Computed values

Al3GaC2O2 [Fmm2] (-0.8% strain applied along the [010] axis) was studied in r2SCAN meta-GGA (remark: without LO-TO splitting), where its highest Γ-point phonon frequency equals 825 cm-1.